4H-silicon carbide, silicon-site beryllium adjacent to silicon-site gallium (Be_Si–Ga_Si), 4H polytype, charge 0, spin 1/2, on the hexagonal site of Si and the hexagonal site of Si, about C1 symmetry, nucleus: C with 3 Si at 1.85 to 1.87 Å and 1 Be at 1.89 Å, with the most spin / r²SCAN on HSE06 geometries (remark: not fully relaxed; probably depends on the cell's size; in a test radical the isotropic part was over 25% off the all-electron value) / isotropic ¹³C hyperfine coupling a: 18.3 MHz / axial ¹³C hyperfine coupling b (A∥ = a + 2b): 12.7 MHz